## Ca3BiI3 (P6_3/mmc)
r²SCAN+rVV10 results
formation energy from the elements: -1.44 eV atom⁻¹

## AlZrTe (P4/nmm)
r²SCAN+rVV10 results
shear modulus: 50 GPa
Young's modulus of elasticity: 127 GPa